| formula | symmetry | case | theory | remark | shortest distance from Al to the nearest Al [Å] | shortest distance from Al to the nearest Sc [Å] | shortest distance from Sc to the nearest Sc [Å] |
|---|---|---|---|---|---|---|---|
| ScAl | Pm3̄m | atomic site-swapping disorder, LRO parameter η = 0.75 (η = 1 perfectly ordered, η = 0 random), spins initialized parallel | PBEsol | relaxed without spin | 2.63 | 2.73 | 2.86 |